Calculated properties

r2SCAN+U run on Cs4BiFeO6 [Pmmn] finished: shear modulus = 18 GPa, Young's modulus = 47 GPa
r2SCAN meta-GGA run on MgBe2H6 [P-31m, No. 162] finished: shear modulus = 52 GPa, Young's modulus = 125 GPa
r2SCAN+rVV10 run on Ba3BiO [Pm-3m, No. 221] finished: shear modulus = 24 GPa, Young's modulus = 62 GPa
r2SCAN+rVV10 run on CaMgSn2S4 [R-3m, No. 166] finished: shear modulus = 35 GPa, Young's modulus = 88 GPa
r2SCAN meta-GGA run on Tb4YN3 [R-3m] finished: shear modulus = 42 GPa, Young's modulus = 109 GPa
r2SCAN meta-GGA run on BaMgZn12 [Fm-3c, No. 226] finished: shear modulus = 46 GPa, Young's modulus = 114 GPa
r2SCAN meta-GGA run on Sc3BeB3S [P3m1, No. 156] finished: shear modulus = 114 GPa, Young's modulus = 271 GPa
r2SCAN+rVV10 run on CsGa5Sb6 [Pnn2, No. 34] finished: shear modulus = 21 GPa, Young's modulus = 54 GPa
r2SCAN meta-GGA run on InI3 [C2/m, No. 12] finished: shear modulus = 5 GPa, Young's modulus = 13 GPa
r2SCAN meta-GGA run on LuScO3 [P6_3cm, No. 185] finished: shear modulus = 77 GPa, Young's modulus = 200 GPa
r2SCAN meta-GGA run on YCo3O6 [C2/m, No. 12] finished: shear modulus = 95 GPa, Young's modulus = 240 GPa
r2SCAN+U run on Ca2YFe3O9 [P2_1/c, No. 14] finished: shear modulus = 87 GPa, Young's modulus = 225 GPa
DFT (PBEsol) run on LiMg6B2 [P3m1, No. 156] finished: shear modulus = 30 GPa, Young's modulus = 75 GPa
r2SCAN meta-GGA run on TbScGeSiH2 [Amm2, No. 38] finished: shear modulus = 55 GPa, Young's modulus = 138 GPa
r2SCAN+rVV10 run on BiIn3Te2 [P-3m1] finished: shear modulus = 21 GPa, Young's modulus = 55 GPa
r2SCAN meta-GGA run on HgZn2Se3 [Cmc2_1, No. 36] finished: shear modulus = 23 GPa, Young's modulus = 62 GPa